We ran scalar-relativistic PBE0 on a single gas-phase pair of neutral Sr and Te atoms (lowest state found, E(AB) − E(A) − E(B)) (remark: not checked against measurements) and found that its interaction energy at a separation of 0.3 Å is 11497.7 eV, its interaction energy at a separation of 0.35 Å is 7885.2 eV, its interaction energy at a separation of 0.4 Å is 5435.8 eV, its interaction energy at a separation of 0.45 Å is 3866.0 eV, its interaction energy at a separation of 0.5 Å is 2852.2 eV and its interaction energy at a separation of 0.6 Å is 1659.8 eV.
When a single gas-phase pair of neutral N and Ar atoms (lowest state found, E(AB) − E(A) − E(B)) is calculated with scalar-relativistic r²SCAN (remark: not checked against measurements), the interaction energy at a separation of 2.4 Å is 0.375 eV, the interaction energy at a separation of 2.6 Å is 0.172 eV, the interaction energy at a separation of 2.8 Å is 0.072 eV and the interaction energy at a separation of 3 Å is 0.026 eV.
We ran scalar-relativistic CCSD(T) on a single gas-phase pair of neutral Ge and Lu atoms (lowest state found, E(AB) − E(A) − E(B)) (remark: not checked against measurements) and found that its interaction energy at a separation of 1.6 Å is 11.95 eV, its interaction energy at a separation of 1.8 Å is 4.302 eV, its interaction energy at a separation of 2 Å is 0.847 eV, its interaction energy at a separation of 2.2 Å is -1.153 eV and its interaction energy at a separation of 2.4 Å is -2.147 eV.
When a single gas-phase pair of neutral F and Hf atoms (lowest state found, E(AB) − E(A) − E(B)) is calculated with scalar-relativistic Hartree-Fock (remark: not checked against measurements), the interaction energy at a separation of 0.2 Å is 10144.7 eV, the interaction energy at a separation of 0.25 Å is 6203.6 eV, the interaction energy at a separation of 0.3 Å is 4016.9 eV, the interaction energy at a separation of 0.35 Å is 2670.0 eV, the interaction energy at a separation of 0.4 Å is 1831.3 eV and the interaction energy at a separation of 0.45 Å is 1297.1 eV.
When a single gas-phase pair of neutral He and Cs atoms (lowest state found, E(AB) − E(A) − E(B)) is calculated with scalar-relativistic Hartree-Fock (remark: not checked against measurements), the interaction energy at a separation of 0.35 Å is 671.6 eV, the interaction energy at a separation of 0.4 Å is 490.0 eV, the interaction energy at a separation of 0.45 Å is 370.1 eV, the interaction energy at a separation of 0.5 Å is 286.3 eV, the interaction energy at a separation of 0.6 Å is 176.9 eV and the interaction energy at a separation of 0.7 Å is 111.9 eV.
We ran scalar-relativistic r²SCAN on a single gas-phase pair of neutral Ar and Te atoms (lowest state found, E(AB) − E(A) − E(B)) (remark: not checked against measurements) and found that its interaction energy at a separation of 2 Å is 3.851 eV, its interaction energy at a separation of 2.2 Å is 2.157 eV, its interaction energy at a separation of 2.4 Å is 1.501 eV, its interaction energy at a separation of 2.6 Å is 0.894 eV, its interaction energy at a separation of 2.8 Å is 0.452 eV and its interaction energy at a separation of 3 Å is 0.217 eV.
We ran scalar-relativistic r²SCAN on a single gas-phase pair of neutral Co and Hf atoms (lowest state found, E(AB) − E(A) − E(B)) (remark: not checked against measurements) and found that its interaction energy at a separation of 0.7 Å is 676.8 eV, its interaction energy at a separation of 0.8 Å is 371.9 eV and its interaction energy at a separation of 0.9 Å is 210.2 eV.
When a single gas-phase pair of neutral Ti and Sb atoms (lowest state found, E(AB) − E(A) − E(B)) is calculated with scalar-relativistic ωB97M-V (remark: not checked against measurements), the interaction energy at a separation of 2 Å is 1.215 eV, the interaction energy at a separation of 2.2 Å is -0.577 eV and the interaction energy at a separation of 2.4 Å is -1.202 eV.
When a single gas-phase pair of neutral B and Re atoms (lowest state found, E(AB) − E(A) − E(B)) is calculated with scalar-relativistic CCSD(T) (remark: not checked against measurements), the interaction energy at a separation of 0.5 Å is 583.3 eV and the interaction energy at a separation of 0.6 Å is 326.9 eV.
We ran scalar-relativistic ωB97M-V on an isolated pair of neutral Li and Se atoms (lowest electronic state found, relative to the separate atoms) (remark: not checked against measurements) and found that its interaction energy at a separation of 0.35 Å is 603.4 eV, its interaction energy at a separation of 0.4 Å is 443.5 eV, its interaction energy at a separation of 0.45 Å is 331.7 eV, its interaction energy at a separation of 0.5 Å is 249.3 eV, its interaction energy at a separation of 0.6 Å is 142.7 eV and its interaction energy at a separation of 0.7 Å is 84.68 eV.
We ran scalar-relativistic Hartree-Fock on an isolated pair of neutral Sc and Xe atoms (lowest electronic state found, relative to the separate atoms) (remark: not checked against measurements) and found that its interaction energy at a separation of 1.2 Å is 96.33 eV, its interaction energy at a separation of 1.3 Å is 69.72 eV, its interaction energy at a separation of 1.4 Å is 50.80 eV, its interaction energy at a separation of 1.5 Å is 37.40 eV, its interaction energy at a separation of 1.6 Å is 27.44 eV and its interaction energy at a separation of 1.8 Å is 14.87 eV.
When an isolated pair of neutral Na and P atoms (lowest electronic state found, relative to the separate atoms) is calculated with scalar-relativistic MP2 (remark: not checked against measurements), the interaction energy at a separation of 0.8 Å is 96.97 eV, the interaction energy at a separation of 0.9 Å is 61.14 eV, the interaction energy at a separation of 1 Å is 40.28 eV, the interaction energy at a separation of 1.1 Å is 27.60 eV, the interaction energy at a separation of 1.2 Å is 19.54 eV and the interaction energy at a separation of 1.3 Å is 14.17 eV.
When a single gas-phase pair of neutral K and Kr atoms (lowest state found, E(AB) − E(A) − E(B)) is calculated with scalar-relativistic r²SCAN (remark: not checked against measurements), the interaction energy at a separation of 0.25 Å is 7549.0 eV, the interaction energy at a separation of 0.3 Å is 4927.7 eV, the interaction energy at a separation of 0.35 Å is 3411.6 eV, the interaction energy at a separation of 0.4 Å is 2460.9 eV, the interaction energy at a separation of 0.45 Å is 1763.6 eV and the interaction energy at a separation of 0.5 Å is 1278.8 eV.
When an isolated pair of neutral Li and Na atoms (lowest electronic state found, relative to the separate atoms) is calculated with scalar-relativistic ωB97M-V (remark: not checked against measurements), the interaction energy at a separation of 2 Å is -0.017 eV, the interaction energy at a separation of 2.2 Å is -0.440 eV and the interaction energy at a separation of 2.4 Å is -0.695 eV.
When a single gas-phase pair of neutral C and Ta atoms (lowest state found, E(AB) − E(A) − E(B)) is calculated with scalar-relativistic ωB97M-V (remark: not checked against measurements; lacks spin-orbit coupling, which matters here), the interaction energy at a separation of 1.4 Å is -1.246 eV and the interaction energy at a separation of 1.5 Å is -3.475 eV.
We ran scalar-relativistic r²SCAN on a single gas-phase pair of neutral Ru and Ag atoms (lowest state found, E(AB) − E(A) − E(B)) (remark: not checked against measurements) and found that its interaction energy at a separation of 2.4 Å is -1.471 eV.